Computed values

IrKS2 (space group R-3m), (11-20) surface, 5.6 Å slab | DFT-PBEsol | calculated bandgap energy: 0.00 eV
BaNiAuP (space group P4/nmm), (100) surface, 7.7 Å film | MVS | calculated bandgap energy: 0.00 eV